Crystal & Symmetry & Functional & Remark & net magnetic moment μ [μB per atom] \\
\hline
V$_{3}$Cr$_{4}$ & R3m, no. 160 & r2SCAN meta-GGA & - & 0.00 \\
SrMg$_{6}$Ga$_{2}$ & P4/mmm, no. 123 & r2SCAN meta-GGA & - & 0.00 \\
MgCdSn2P4 & I-4 & HSE06+D3 & - & 0.00 \\
In$_{8}$Te$_{12}$S$_{3}$ & C2/c, no. 15 & r2SCAN+rVV10 & - & 0.00 \\
Th2C & R-3m & vdW-DF3-opt2 & - & 0.00 \\
Mg3Hg12WSe16 & I-43m & r2SCAN+rVV10 & the magnetic order is undecided & 0.05 \\
Cu5(NH3)4(CN)6 & P21/c & r2SCAN+rVV10 & - & 0.00 \\
LiHg$_{3}$ & P6$_{3}$/mmc, no. 194 & r2SCAN meta-GGA & - & 0.00 \\
TaV$_{5}$C$_{4}$ & C2/m, no. 12 & r2SCAN meta-GGA & - & 0.00 \\
K2Pt2Sn & C2/c & r2SCAN+rVV10 & - & 0.00 \\
Ba$_{2}$P$_{2}$TeO$_{9}$ & P-1, no. 2 & r2SCAN meta-GGA & - & 0.00 \\
HfTa$_{2}$Se$_{6}$ & C2/m, no. 12 & rev-vdW-DF2 & - & 0.00 \\
Mg$_{8}$InSb$_{7}$F$_{40}$ & P1, no. 1 & r2SCAN meta-GGA & - & 0.00 \\
Ta$_{2}$Te & P4/nmm, no. 129 & vdW-DF3-opt2 & - & 0.00 \\
In$_{2}$MoO$_{6}$ & P4$_{2}$/mnm, no. 136 & r2SCANh & - & 0.00 \\
MnNi4Al3 & R-3m & r2SCAN meta-GGA & the magnetic order is undecided & 0.00 \\